Task: estimate the DFT (r2SCAN) result for an O atom (bonded to 2 In and 2 Zn; 2.92 Å from the defect) at an O vacancy (charge +2; the missing O was bonded to 2 In, 1 Ga and 1 Zn; nearest metals In at 2.3 Å, Zn at 2.4 Å, In at 2.5 Å, Ga at 2.8 Å and Zn at 3.3 Å) in InGaZnO4 (amorphous) (remark: such values missed their lab check; a learned potential made the glass).
Answer: ¹⁷O quadrupole coupling constant (C_Q) 2.69 MHz and asymmetry parameter of the nuclear quadrupole interaction 0.68

Q: What does optB88-vdW//rev-vdW-DF2 give for *SiFI → *SiI + *F on NiSi2(111) (Si-terminated) (remark: the same calculation in rev-vdW-DF2 missed its lab check; only an estimate, as no saddle converged)?
A: The activation energy (E_a) relative to the adsorbed reactant state is 0.68 eV.

Task: estimate the DFT (r2SCAN) result for a Zn atom (neighbours O at 1.91, 1.94 and 1.95 Å; nearest metal Ga at 3.03 Å; 2.52 Å from the defect) at an O vacancy holding one H (charge 0; as H on metal; the missing O was bonded to 1 In and 2 Zn; nearest metals Zn at 1.8 Å, In at 2.2 Å, Zn at 2.5 Å, Zn at 2.8 Å and Zn at 3.0 Å) in amorphous In-Ga-Zn oxide (In:Ga:Zn = 1:3:6) (remark: a learned potential made the glass; it may ionize in a larger cell; this form is never the stable one in HSE06).
Answer: site-projected s spin magnetisation (PAW sphere) 0.027 electrons, p-projected spin density integrated over the atomic PAW sphere 0.026 electrons and atomic d spin population ρ_d within the PAW radius 0.008 electrons

Q: What does DD-PBE0 on HSE06 geometries give for C on Si's site next to N on O's site in α-quartz SiO2 in P3221 (charge 0, spin 1/2, about C1 symmetry, nucleus: C with 3 O at 1.39 Å and 1 N at 1.43 Å, part of the defect, 1.43 Å from the atom with the most spin)?
A: The ¹³C isotropic hyperfine parameter a_iso is -33.1 MHz, the ¹³C anisotropic hyperfine parameter b (A∥ = a + 2b) is 2.12 MHz and the Voronoi spin population of the atom is -0.009 electrons.

Task: estimate the HISS result for an As DB (neighbors: 2 Ga, 1 In) with F added, close to the interface between Al2O3 and In0.5Ga0.5As(110) (1.0 Å into the In0.5Ga0.5As from interface 2, lower (110) face of In0.5Ga0.5As against Al2O3) (remark: one site in one model; the site was built around H, so may be tight; a lower structure may be missing; the passivant also bonds to other atoms; not checked against measurements).
Answer: E_b(F) at constant q = 0 (vs. free F atom, E_b > 0 means bound) 3.54 eV, binding energy with respect to free atomic fluorine (positive if favorable) for a Fermi level at the In0.5Ga0.5As valence band edge 3.54 eV and BE w.r.t. free F atom (positive = bound, midgap E_F in In0.5Ga0.5As) 3.13 eV

Task: estimate the r²SCAN+rVV10 result for the etch step F(g) → F (on the site's own Ge), with none of the surface's bonds parted (the first reaction of F• near the Ge-Ge back bond of (*Ge)2GeF2; once the site has reacted with 1 F2) on Si0.5Ge0.5(100)-(2×1) with its dimer atoms each bearing one F (surface area of 1.22 nm² per cell) (remark: its electronic state is in doubt; one random arrangement of the alloy).
Answer: ΔZPE of reaction (separated reactants → product) 0.05 eV

Task: estimate the r²SCAN-D4//PBE0-D3(BJ) result for the gas-phase reaction As(vinyl)3 → As(vinyl)2 + vinyl (remark: not checked against measurements).
Answer: enthalpy of bond dissociation at 298 K 247.5 kJ mol⁻¹

Q: What does B2GP-PLYP-D3(BJ)//ωB97X-D3(BJ) give for gaseous SnMe2(iPr) (name: isopropyldimethyltin) (remark: not checked against measurements)?
A: The IE_v is 6.99 eV, the first adiabatic ionization energy is 6.18 eV, the electron affinity (vertical) is 0.97 eV, the AEA is 1.64 eV and the VDE of the anion is 2.02 eV.

Q: What does r²SCAN+rVV10 give for the reaction P=O + HF → P(F)-OH of one molecule with one P=O bond in BPSG with an atomic ratio B:P:Si = 3:2:14 (modeled as Si28B6P4O75) (at one 1.45 Å bond picked as typical, with the attacked P bonded to O at 1.45, O at 1.54, O at 1.57 and O at 1.60 Å, and the double bond's O to 1 P, in the product) (remark: the glass is a bond-switching model)?
A: The distance from the attacked P to the double bond's O is 1.58 Å, the interatomic distance from the attacked P center to the F of the reacting molecule is 1.68 Å, the distance d(F–H) between the molecule's F and the H being transferred is 2.06 Å and the distance from the double bond's O to the transferred H is 0.97 Å.

Q: What does r²SCAN+rVV10 give for wurtzite Ga0.75Sc0.25N with Al on 16.7% of the cation sites (stress-free, one quasi-random Ga28Sc12Al8N48 cell)?
A: The (Z*_11 + Z*_22)/2 of N, mean, with axis 3 along c is -2.75 e and the mean BEC of N along c is -2.90 e.

Task: estimate the BEEF-vdW on rev-vdW-DF2 geometries result for an ordered monolayer of the alkene C4H8 (Si-H* + R-CH=CH2 → Si-CH2CH2R*, R = ethyl) on Si(111), with one H on each top Si atom (3.91 molecules per nm², 2 per cell) (remark: not checked against measurements).
Answer: ΔE_rxn per molecule (vs uncoated surface + gas, negative if favourable) -1.27 eV

Task: estimate the CCSD(T)//ωB97X-D3(BJ) result for the gas-phase dissociative electron attachment e⁻ + ScHEt2 → ScHEt + C2H5⁻ (remark: not checked against measurements).
Answer: 0 K thermochemical threshold energy 3.25 eV

Measurements on ZnTe (F-43m) find a defect level above the valence band of 79 meV, or 0.079 eV (for As, acceptor).
Task: estimate the DD-RSH-CAM result for the point defect As_Zn in ZnTe (zinc telluride) (remark: spin-orbit coupling matters here, and is left out).
Answer: charge-state transition level (0/+) referenced to the VBM 1.42 eV, charge-state transition level (0/+) under the CBM 1.39 eV, charge-state transition level (-/0) referenced to the VBM 1.72 eV, charge-state transition level (-/0) under the CBM 1.09 eV, charge-state transition level (3-/-) referenced to the VBM 2.36 eV and charge-state transition level (3-/-) under the CBM 0.45 eV

Q: What does CCSD(T)//PBE0-D3(BJ) give for the gas-phase reaction Si(NHEt)(OMe)3 → Si(NH2)(OMe)3 + C2H4 (remark: not checked against measurements)?
A: The reaction enthalpy at 298 K is 63.2 kJ mol⁻¹.

Q: What does r²SCAN-D4//PBE0-D3(BJ) give for the gas-phase reaction HI → H + I (remark: not checked against measurements)?
A: The reaction enthalpy at 298 K is 289.4 kJ mol⁻¹.

Q: What does PBE0-D3(BJ)//ωB97X-D3(BJ) give for the gas-phase ligand exchange RhF6 + Al(CH3)3 → Rh(CH3)F5 + Al(CH3)2F (remark: not checked against measurements; a species has a lower, rearranged form; a species is a high-lying quartet, not what would really form)?
A: The enthalpy of reaction at 298 K is -261.0 kJ mol⁻¹.